We ran r²SCAN on Zr3HfN(010) surface [Pmn2_1] and found that its CO adsorption energy (r2SCAN) is -3.56 eV.